Computed values

With LDA, we obtain for Sn2GeC3N8 (space group Pm) (remark: doubtful) a hole mass (harmonic mean over directions) of 4.237 m_e. Calculations on the (110) facet of CaH2 (calcium hydride) (space group No. 225) (22.8 Å film) with GGA-PBEsol (remark: doubtful: the gap is so narrow that the bands may be crossed or inverted) yield a calculated band gap of 0.09 eV. Calculations on Pb at the Ge position (site 2 of 7) in SiGe (space group No. 8) (1 in 21) with HSE06@PBE yield a calculated widest gap near the Fermi level of 0.800 eV and a calculated gap between filled and empty levels of 0.800 eV. As measured, Si0.5Ge0.5 (alloy, amorphous) has an optical gap of 1.43 eV (film, hydrogenated a-Si,Ge:H, about 50 at.% Ge, magnetron sputtered, Tauc plot). With r²SCAN+SOC, we obtain for the (11-20) facet of Pt-Cu-Al compound PtCuAl4 (space group No. 166) (4.1 Å film) a density of states within about 0.2 eV of the Fermi level of 0.535 states/eV per atom. Calculations on Bi3SbSe3Te3 (space group No. 8) with r²SCAN+D3(BJ) (remark: doubtful: it includes the strain energy of another functional's geometry) yield an energy of formation of -0.28 eV per atom. Calculations on Si substituting for Ge in Ni2Ge (space group Pnma) (12.5% Si) with GGA-PBE yield a density of states within about 0.4 eV of the Fermi level of 0.487 states/eV per atom. With GGA-PBE, we obtain for Li at the Mg position in MgZnGe2O6 (space group No. 146) (1 in 4) a substitution energy of 3.43 eV. With rSCAN, we obtain for a neutral Se antisite on the Te site (site 1 of 3) in Ge2SeTe (space group No. 8) (36-atom cell, from the pure elements) (remark: doubtful: it includes the strain energy of another functional's geometry) a defect formation energy of -0.32 eV. Calculations on SnGeSTe (space group No. 160) with GLLB-SC yield a mean electron mass of 0.15 electron masses. Calculations on the (11-20) surface of SrAl2Si2 (space group P-3m1) (12.5 Å film) with PET-OMAD-S (machine-learned potential) yield a surface energy of 0.91 J/m². Calculations on Hf3SiO8 (space group No. 12) with GGA-PBE yield a lattice constant a of 9.285 Å, a lattice constant b of 6.228 Å, a lattice constant c of 4.744 Å, a density of 8.371 g/cm³, a mean distance to the nearest neighbour of 1.926 Å and a mean distance from Si to its 6 nearest neighbours of 1.854 Å. With HSE06@PBE, we obtain for a neutral Mo antisite on the W site in WMoSe3Te (space group No. 156) (24-atom cell) a calculated widest gap near the Fermi level of 1.098 eV and a calculated gap between filled and empty levels of 1.098 eV. Calculations on the Ta2AsP (010) surface (space group No. 44) (10.2 Å film) with MACE-MPA-0 (machine-learned potential) yield a surface energy of 2.19 J/m². Calculations on the SnSiO4 (010) surface (space group No. 14) (6.8 Å film) with HSE06@PBE yield a calculated smallest direct gap of 3.773 eV. With HSE06@PBE, we obtain for a sheet of Mo2S2SeTe (space group No. 8) (1 layer) (remark: doubtful) an electron affinity of 3.07 eV. Calculations on the W2Ni3Si Laves phase (10-10) surface (12.3 Å film) with SevenNet-l3i5 (machine-learned potential) yield a surface energy of 3.22 J/m².